Q: What does r2SCAN give for Rh on Zr's site in monoclinic ZrO2 (space group P21/c) (charge -3) (remark: such values missed their lab check)?
A: The initial-state O 1s core-level binding-energy shift relative to the perfect crystal, averaged over 2 atoms 2.0 Å from the defect center is -0.43 eV, the initial-state ΔEB(O 1s), defective minus perfect crystal, for a single atom 2.1 Å from the defect centre (lower signed value of 2 site types there) is -0.51 eV, the initial-state O 1s core-level binding energy shift relative to the pristine crystal for an atom 2.1 Å from the defect center (higher value of 2 inequivalent site types at that distance) is -0.30 eV, the O 1s BE(defective) − BE(pristine), initial state only, 2-atom mean for the lower-valued of 2 kinds of site at 3.1 Å from the defect centre is -0.95 eV, the initial-state O 1s core-level binding energy shift relative to the pristine crystal for an atom 3.1 Å from the defect center (higher value of 2 inequivalent site types at that distance) is -0.50 eV and the initial-state ΔEB(O 1s), defective minus perfect crystal, for a single atom 3.2 Å from the defect centre (lower signed value of 2 site types there) is -1.16 eV.

Q: What does r2SCAN+rVV10 give for a free-standing (101) film of 8 cation layers cut from polar orthorhombic (Pca21) HfO2 (polar axis c, with 1 × (O added as a peroxide) on each face per 36 Å² cell) (remark: not checked against measurements; includes the effect of the field from its faces' net charge; it may have no barrier to the lower form; only metastable)?
A: The excess normal force per unit width per face along the 5.01 Å cell edge (positive in tension) is -3.65 N/m, the half the slab's total excess 2D stress perpendicular to the 5.01 Å lattice vector (tensile positive) is 3.48 N/m and the unsigned excess shear stress τ per film face along the cell's 5.01 Å side is 0.11 N/m.